| formula | space group | system | experiment | theory | remark | result |
|---|---|---|---|---|---|---|
| CuO | - | two-dimensional crystal | - | PBE | - | density of states within about 0.4 eV of the Fermi level 0.476 states/eV per atom; mean in-plane Young's modulus of the sheet 78.10 N/m |
| monoclinic Co2GeS2Se | P21, monoclinic | (010) plane strained biaxially by -1.2% | - | PBEsol | - | longest distance from Se to its first shell of neighbours 2.372 Å; strain normal to the (010) plane 0.450 % |
| orthorhombic SnPbSi2O8 | Imm2, orthorhombic | - | - | HSE06@PBE | - | calculated smallest direct gap 3.087 eV |
| trigonal NbWSe3Te | P3m1, trigonal | - | - | PBE+D3(BJ) | - | formation energy -0.56 eV/atom |
| cubic Na2PtH6 | Fm-3m, cubic | - | a = 7.34 Å | PBEsol | - | lattice constant a 7.236 Å; density 4.332 g/cm³; mean distance to the nearest neighbour 1.848 Å; shortest distance from H to its first shell of neighbours 1.644 Å; longest distance from H to its first shell of neighbours 1.644 Å |
| tetragonal SiGe | I-4m2, tetragonal | - | - | PBEsol | - | volume 21.3 Å³/atom |
| hexagonal TiMo2ReS8 | P-6m2, hexagonal | - | - | rev-vdW-DF2 | doubtful | density of states within about 0.4 eV of the Fermi level 0.295 states/eV per atom; spin polarisation near the Fermi level 16.55 % |
| tetragonal CsPbBr2I | P4/mmm, tetragonal | Pmmm site ordering | - | PBEsol | - | volume 43.1 Å³/atom |